When aqueous Al-N scission with OH⁻ as the etching species (AlCl2(H2O)-NH2 cluster for AlN) (with 3 extra water molecules treated explicitly, 1 mol L⁻¹ etchant, via hydrolysis) is calculated with B3LYP-D4/C-PCM (remark: this method missed its lab check; the metal has fewer neighbors than in many solids, so may react far more easily than its film; the metal may hold too few waters; ωB97M-V's barriers on metals are below measured ones), the ΔG at 25 °C from the lower to the upper of the two points defining the ωB97M-V barrier is 30.0 kJ/mol.
We ran B3LYP-D4/C-PCM on the aqueous cleavage of the Ge-Si bond of Ge(SiH3)(OH)2-SiH3 (a cluster model of SiGe) by water (6 further explicit waters, in pure water, direct path with no adduct) (remark: this method missed its lab check; ωB97M-V's barriers for Ge and SiGe are far above those from measured etch rates) and found that its ΔG at 25 °C from the lower to the upper of the two points defining the ωB97M-V barrier is 154.7 kJ/mol.
When aqueous Si-O scission with HF2⁻ as the etching species (Si(OSiH3)(OH)2-OSiH3 cluster for SiO2) (1 further explicit water, etchant at 1 mol/L, associative path) is calculated with B3LYP-D4/C-PCM (remark: this method missed its lab check; with so few waters the barrier may be far off), the ΔG at 25 °C from the lower to the upper of the two points defining the ωB97M-V barrier is 55.7 kJ/mol.
When Si-H bond scission in SiH2(SiH3)-H by HF2⁻ and NH4⁺ in aqueous solution (model of silicon) (associative mechanism, 3 additional explicit waters, preformed etchant complex at 1 mol/L) is calculated with B3LYP-D4/C-PCM (remark: this method missed its lab check), the ΔG at 25 °C from the lower to the upper of the two points defining the ωB97M-V barrier is 89.7 kJ/mol.
We ran B3LYP-D4/C-PCM on Ge–Ge bond scission by aqueous HF2⁻ in Ge(SiH3)2(OH)-GeH3 (SiGe cluster model) (reactants plus 3 explicit H2O, etchant conc. 1 M, direct non-adduct route) (remark: this method missed its lab check; ωB97M-V's barriers for Ge and SiGe are far above those from measured etch rates) and found that its ΔG at 25 °C from the lower to the upper of the two points defining the ωB97M-V barrier is 134.5 kJ/mol.
When the aqueous oxidation of the Si-Si bond of Si(OH)3-Si(OH)3 (a cluster model of silicon) by H2O2 (3 further explicit waters, etchant at 1 mol/L, multistep oxidation) is calculated with B3LYP-D4/C-PCM (remark: this method missed its lab check), the ΔG at 25 °C from the lower to the upper of the two points defining the ωB97M-V barrier is 73.6 kJ/mol.
We ran B3LYP-D4/C-PCM on the reaction Sn(OH)3-OSn(OH)2CH3 + HCl (aqueous Sn–O cleavage, tin-oxo resist cluster model) (with 3 extra waters treated explicitly, 1 mol L⁻¹ preassembled etchant, metal first coordinates the incoming group) (remark: this method missed its lab check; the metal has fewer neighbors than in many solids, so may react far more easily than its film; the metal may hold too few waters; ωB97M-V's barriers on metals are below measured ones; forms with a further bridge, which can be much lower, were left out) and found that its ΔG at 25 °C from the lower to the upper of the two points defining the ωB97M-V barrier is 26.3 kJ/mol.
When the aqueous cleavage of the Si-O bond of Si(OSi(OH)3)F2-OSi(OH)3 (a cluster model of SiO2) by HF2⁻ (associative pathway, 3 additional explicit waters, etchant concentration 1 mol/L) is calculated with B3LYP-D4/C-PCM (remark: this method missed its lab check), the ΔG at 25 °C from the lower to the upper of the two points defining the ωB97M-V barrier is 27.7 kJ/mol.
When the aqueous cleavage of the W-O bond of WO2(OH)-OWO2OH (a cluster model of WO3) by H2O2 (keeping its O-O bond) (3 further explicit waters, etchant at 1 mol/L, a path on which the metal first binds the new group) is calculated with B3LYP-D4/C-PCM (remark: this method missed its lab check; the metal has fewer neighbors than in many solids, so may react far more easily than its film; the metal may hold too few waters; ωB97M-V's barriers on metals are below measured ones; forms with a further bridge, which can be much lower, were left out), the ΔG at 25 °C from the lower to the upper of the two points defining the ωB97M-V barrier is 44.4 kJ/mol.
We ran B3LYP-D4/C-PCM on the aqueous cleavage of the Si-N bond of Si(NHSiH3)(OH)2-NHSiH3 (a cluster model of silicon nitride) by HF with H3PO4 (3 further explicit waters, etchant at 1 mol/L, its parts already together, associative path) (remark: this method missed its lab check; ωB97M-V's Si-N barriers are far below those from measured etch rates) and found that its ΔG at 25 °C from the lower to the upper of the two points defining the ωB97M-V barrier is 35.2 kJ/mol.
We ran B3LYP-D4/C-PCM on aqueous Si-O scission with H2PO4⁻ as the etching species (Si(OSiH3)(OH)F-OSiH3 cluster for SiO2) (associative pathway, 3 additional explicit waters, etchant concentration 1 mol/L) (remark: this method missed its lab check) and found that its ΔG at 25 °C from the lower to the upper of the two points defining the ωB97M-V barrier is 42.2 kJ/mol.
We ran B3LYP-D4/C-PCM on the aqueous cleavage of the Al-As bond of Al(OH)2(H2O)-AsH2 (a cluster model of AlAs) by HCl (3 further explicit waters, etchant at 1 mol/L, its parts already together, direct path with no adduct) (remark: this method missed its lab check; the metal has fewer neighbors than in many solids, so may react far more easily than its film; the metal may hold too few waters; ωB97M-V's barriers on metals are below measured ones) and found that its ΔG at 25 °C from the lower to the upper of the two points defining the ωB97M-V barrier is 46.4 kJ/mol.